| compound | space group | system | functional | ionization potential [eV] |
|---|---|---|---|---|
| lithium magnesium telluride Li6MgTe4 | P42/nmc | (201) facet | r2SCAN | 5.00 |
| thorium palladium antimonide Th3Pd3Sb4 | I-43d | (110) facet | r2SCAN | 4.43 |
| LiBe2BO4 | Pc | (010) facet | r2SCAN | 6.11 |
| Cu13O12(O2) | P-1 | (001) facet | r²SCAN+U+rVV10 | 6.65 |